crystal; space group; case; method; remark; result
ZrW3Si2; Fmm2; -; AM05; -; density of states within about 0.2 eV of the Fermi energy 0.775 states/eV per atom
Fe6GaTl; P4/mmm; +1.5% equibiaxial strain in (001); DFT (PBEsol); -; "density of states within about 0.2 eV of the Fermi energy 0.471 states/eV per atom; spin polarization around the Fermi energy -44.87 %; maximum spin magnetic moment on a single atom 2.481 Bohr magnetons; magnetocrystalline anisotropy energy (MAE, easy axis positive) 0.038 meV/atom; K_u 0.476 MJ/m³; orbital magnetic moment of the most magnetic element 0.066 Bohr magnetons"
Ti5Mo2; I4/mmm; -; SevenNet-l3i5 (machine-learned potential); "doubtful: it relaxed to a cell whose proportions differ from the given one's by over 8%; without LO-TO splitting"; highest phonon wavenumber at q = 0 (without LO–TO splitting) 179 cm⁻¹
Ag2BiGaS4; I-42m; -; hybrid DFT (HSE06); -; formation energy -0.37 eV atom⁻¹
Ag3AuHg2O8; P-1; -1% uniaxial strain parallel to [100]; SevenNet-0 (machine-learned potential); -; volume 13.8 Å^3/atom
Hf2Co4MgZn; Amm2; -; PET-OMat-S (machine-learned potential); without LO-TO splitting; highest phonon wavenumber at q = 0 (without LO–TO splitting) 338 cm⁻¹
Mn5Al2; R-3m; -; SevenNet-0 (machine-learned potential); -; "G_Hill 53.80 GPa; VRH-averaged elastic modulus E 140.7 GPa; single-crystal elastic constant C11 194.2 GPa; single-crystal elastic constant C12 81.58 GPa; single-crystal elastic constant C13 75.00 GPa; single-crystal elastic constant C33 247.3 GPa"
ZrPt6Ag; P4/mmm; +2.4% biaxial strain in the (001) plane, other dimensions held; DFT (r2SCAN); doubtful; strain energy E_s 26.27 meV/atom
CoCu3Pt4; P4/mmm; -; MACE-MPA-0 (machine-learned potential); -; "single-crystal elastic constant C44 99.75 GPa; Poisson's ratio ν_H in the Hill approximation 0.325; longitudinal acoustic velocity (polycrystalline average) 4.335 km s⁻¹; transverse acoustic velocity v_T in polycrystalline form 2.207 km s⁻¹; Θ_D (elastic) 307.2 K"
TlFeF6; R-3; -; DFT (r2SCAN); -; volume 13.7 Å^3/atom
Zr5Se4; I4/m; -; TM; -; formation energy -1.24 eV atom⁻¹
C10H4Cl2N2S; P-1; at 3 GPa; HSE06+D3; doubtful; effective mass of electrons 1.75 m_e
ordered Ga0.5Al0.5P0.625As0.375; Pmm2; at 8 GPa; DFT (PBEsol); -; "strong-absorption onset (α = 10 μm⁻¹) 2.884 eV; reflectivity R(λ = 589 nm) 32.31 %; real refractive index (589 nm) 3.634; imaginary refractive index (589 nm) 0.052; real refractive index (193 nm) 1.379"
GaAlBP3; Cm; on the lattice of GaAlBAs3; GW (G0W0 from r²SCAN); -; calculated energy gap 1.86 eV
TiVO4; P-42_1m; -; DFT (r2SCAN); -; magnetic moment 0.17 μ_B/atom
3R-LaCuO2; -; +3% equibiaxial strain in (11-20); hybrid DFT (HSE06); -; calculated energy gap 3.84 eV
Sc3Ru2Zn4; C2/m; -; r²SCAN+SOC; -; density of states within about 0.2 eV of the Fermi energy 0.438 states/eV per atom
NbCoSi; F-43m; using the MoCoSi cell parameters; DFT-LDA; -; magnetic moment 0.00 μ_B/atom
Ir4CuAuZn6; C2/m; C2/m ordered phase; PET-MAD-S 1.6 (machine-learned potential); -; volume 13.6 Å^3/atom
WTeO6; P6/mmm; -1.2% equibiaxial strain in (11-20); DFT (r2SCAN); -; (11-20) out-of-plane strain 0.396 %
YNiIn; P-62m; +1% equibiaxial strain in (10-10); DFT (PBEsol); doubtful; strain energy E_s 1.433 meV/atom
Hg5Cu3; P4/mmm; -; GAM; doubtful: it relaxed to a cell whose proportions differ from the given one's by over 8%; volume 20.4 Å^3/atom
Sr2CuP2O8; C2/m; -; DFT (PBEsol); -; formation energy -2.54 eV atom⁻¹
Y2Pt3PdSn2; P3m1; -; PET-OMAD-S (machine-learned potential); without LO-TO splitting; highest phonon wavenumber at q = 0 (without LO–TO splitting) 182 cm⁻¹